Au2Cd2La (space group I4/mmm, no. 139), fixed LaAu2Zn2 cell by HSE06 => elastic stiffness c33 204.1 GPa, elastic stiffness c44 33.16 GPa, νH 0.419